DFT results

When 3C-SiC (F-43m) with O on 6.25% of the Si sites (3.0×10²¹ cm⁻³) (periodic array of neutral dopants, at the undoped r2SCAN lattice, lowest competing form, site symmetry 3m) is calculated with DFT (r2SCAN) (remark: not checked against measurements), the energy relative to the preferred form with site symmetry mm2 is 0.41 eV, the average O nearest-neighbor distance is 2.001 Å, the distance from O to its closest neighboring atom is 1.501 Å, the longest O nearest-neighbor bond length is 2.168 Å and the O off-center displacement is 0.34 Å.